Calculated properties

When a free-standing (-111) film of 6 cation layers cut from monoclinic (P21/c) ZrO2 (bare, doped with 1 Al for Zr and 1 interstitial H per 44 Å² cell, dopants in the outermost cation layer) is calculated with r²SCAN+rVV10 (remark: not checked against measurements), the average effective coordination number of Al is 4.9, the average Al bond length is 1.874 Å, the average Bader charge on the aluminum atoms is 2.50 e, the shortest aluminum–hydrogen distance is 4.15 Å and the mean change of the bond vectors well away from the dopants is 0.02 Å.